Simulation summary

| compound | symmetry | case | functional | remark | result |
|---|---|---|---|---|---|
| the aqueous cleavage of the Si-F bond of Si(SiH3)3-F (a cluster model of silicon after a halogen's etch) by water | - | 6 further explicit waters, in pure water, associative path | ωB97M-V/SMD//B3LYP-D4 | this method missed its lab check; no saddle was found, so a constrained structure stands in for it | G_rel of the 1st TS (forming Si–O bond, 25 °C, zero at separated reactants) 28.3 kJ mol⁻¹ |
| TiO₂ (anatase) | - | monodomain epitaxial (101) film, misfit strain -2%, C2/m symmetry, ideal anatase cell setting, at 0 K and constant strain | r2SCAN+rVV10 with PBEsol's Born charges and ε∞ | this method missed its lab check | large-signal out-of-plane permittivity over ±1 MV/cm 62.6; out-of-plane induced polarization at 1 MV/cm 5.45 μC cm⁻²; ESD (1 MV/cm, field normal to film) 2.70 J/cm³ |
| alpha-quartz silicon dioxide | - | Cu_Si, total spin moment of 4 μB in the +1 charge state and 3 μB in the 0 charge state | HSE06 | the same atoms are lower as another defect; the carrier changes its orbital on the way; a real capture probably passes through an excited state; from an extrapolated curve; such barriers missed their lab check, and real ones can be far lower | classical barrier for hole capture at charge state 0 (configuration-coordinate diagram) 0.06 eV |
| gas-phase reaction CoCp(CO) + Si(NH2)4 → CoH(NHSi(NH2)3)Cp(CO) | - | second reactant: a molecular model of an amino group; surface modeled: silicon nitride | PBE0-D3(BJ)//ωB97X-D3(BJ) | not checked against measurements | ΔH‡ (298 K, singlet path, vs. separated reactants) 95.8 kJ mol⁻¹ |
| amorphous In-Ga oxide (In:Ga = 3:1) | - | O atom (bonded to 3 In and 1 Ga; to 4 In without the defect; 3.00 Å from the defect) at an O vacancy holding one H (charge -1; as H on metal; the missing O was bonded to 3 In and 1 Ga; nearest metals In at 2.0 Å, Ga at 2.1 Å, In at 2.5 Å, In at 3.3 Å and In at 3.6 Å) | r²SCAN | not checked against measurements; a learned potential made the glass; it may ionize in a larger cell; metals trap two of the electrons, and in HSE06 such forms are almost never as stable as charge +1; includes a lasting rearrangement of the glass; without the cell's charged background, about 0.2 eV higher per unit of positive charge; with the core hole its sign may differ | initial-state contribution to the O 1s binding energy shift from the average over O atoms in the defect-free film 0.12 eV; O 1s binding energy shift in the initial-state approximation, relative to the same atom without the defect 0.07 eV |
| scandium arsenide (Sc₃As₂) | Pnma, no. 62 | DFT-r2SCAN optimised structure, b0 < a0 < c0 | r2SCAN + SOC | - | (ρ₀λ)_a, constant mean free path 75.6 ×10⁻¹⁶ Ω m²; resistivity–mean free path product for transport along b, constant-λ approximation 17.0 ×10⁻¹⁶ Ω m²; ρ₀λ product along c (constant mean free path approximation) 58.5 ×10⁻¹⁶ Ω m²; resistivity-mean free path product ρλ in the constant-λ approximation (from the orientationally averaged conductivity) 33.6 ×10⁻¹⁶ Ω m² |
| pristine W(110) | - | reaction Hf(OtBu)4 → Hf(OtBu)3* + OtBu* (Hf(OtBu)4 = tetrakis(tert-butoxo)hafnium) at a full inhibitor layer of butanethiol (bound by BuSH → C4H9* + S* + ½ H2; 2.7 per nm²), less one molecule per cell,, lateral cell area: 1.48 nm² | optB88-vdW//r2SCAN+rVV10 | not checked against measurements; from a constrained structure, not a true saddle; the inhibitors move aside, over an unknown barrier | ETS relative to the separated reactants -0.12 eV; activation barrier relative to the adsorbed state 1.42 eV; change in transition-state energy on inhibition, inhibited minus uninhibited, most favourable site on each surface 2.30 eV |
| process HCl + Ge(OH)₃(OGe(OH)₃) → GeCl(OH)₃ + Ge(OH)₄ in the aqueous phase | - | 1 M undissociated species in pure water, implicit solvent only | ωB97M-V/SMD//B3LYP-D4 | checked against only a few measurements | ΔG_rxn at 25 °C -33.8 kJ mol⁻¹; electronic reaction energy ΔE -27.5 kJ mol⁻¹ |
| β-gallia | C2/m, no. 12 | Nᵢ, M_tot = 0 μ_B at q = +3, M_tot = 1 μ_B at q = +2, metastable state at q = +3 | DD-r2SCAN | the same atoms are lower as another defect; such barriers missed their lab check, and real ones can be far lower | non-radiative electron-capture barrier by Marcus theory, starting from charge state +3 0.67 eV |
| gas-phase ligand-exchange reaction GeCl₄ + BH₃ → GeHCl₃ + BH₂Cl | - | - | ωB97M-V//ωB97X-D3(BJ) | not checked against measurements | molar reaction enthalpy ΔrH at T = 298 K -39.9 kJ mol⁻¹; ΔrG(100 °C, 1 bar) -50.3 kJ mol⁻¹; ΔrG(200 °C, 1 bar) -53.0 kJ mol⁻¹; ΔrG(300 °C, 1 bar) -55.7 kJ mol⁻¹; ΔrG(400 °C, 1 bar) -58.3 kJ mol⁻¹ |
| hydroxylated monoclinic-phase HfO₂(-111) with 2.3 terminal OH/nm² and 2.3 bridging OH/nm², after adsorbing 3.1 HF/nm² | - | lateral cell area of 1.31 nm² | r2SCAN+rVV10 | - | average Bader charge on added H atoms coordinated to 1 O 0.65 e; ⟨d(H–O)⟩ for added H bonded to 1 O 0.986 Å |
| H₂S over hydroxylated h-La₂O₃(0001) (hexagonal, 10.0 OH per nm²) | - | coverage 0.83 per nm², reacted: split into SH (on La) and H (on O), 1 S-H bond opened | r2SCAN+rVV10 | not checked against measurements; one of several forms of this termination; the surface is metastable, as it has a lower form; other products may be lower | reactive adsorption energy from the gas (negative if exothermic) -1.32 eV |
| gaseous BCl2Br | - | - | PBE0-D3(BJ) | - | d_B-Cl (central atom-ligand bond) 1.735 Å; d_B-Br (central atom-ligand bond) 1.898 Å; intrinsic atomic orbital (IAO) charge of the central B atom 0.08 e; atoms-in-molecules (AIM) charge of the central B atom 1.94 e |
| zinc blende GeSi | - | Au_Ge | DD-RSH-CAM | spin-orbit coupling matters here, and is left out; less sure for a partly filled d or f shell; a charge may not be stable | (-1/-2) charge transition level above the VBM 0.95 eV; (-1/-2) charge transition level below the CBM 0.06 eV |
| boron nitride | F-43m, no. 216 | V_N, energetically preferred configuration in each charge state | HSE06 | not checked against measurements | ΔEf (q = -1, EF = E_VBM) at a hydrostatic volume change ΔV/V0 = -1.5% -49 meV; ΔEf (q = -1, EF = E_VBM) at a hydrostatic volume change ΔV/V0 = +1.5% 36 meV; change in defect formation energy at -2% biaxial strain in the (001) plane, most favorable orientation, charge state -1, Fermi level at the VBM -901 meV; change in defect formation energy at +2% biaxial strain in the (001) plane, most favorable orientation, charge state -1, Fermi level at the VBM -430 meV; formation energy at -1% strain under [110] uniaxial stress relative to the unstrained crystal, charge state -1, energetically most favourable orientation, Fermi level at the valence band maximum -244 meV; formation energy at +1% strain under [110] uniaxial stress relative to the unstrained crystal, charge state -1, energetically most favourable orientation, Fermi level at the valence band maximum -116 meV |
| Si₃N₄ layer on the (1-100) surface of GaN | - | mean line of the regular N atoms inside the amorphous Si3N4 in a stack | HSE06 ΔSCF | one small model of the interface; includes this model's interface dipole | nitrogen 1s binding energy minus its average over the interior of the GaN -0.34 eV |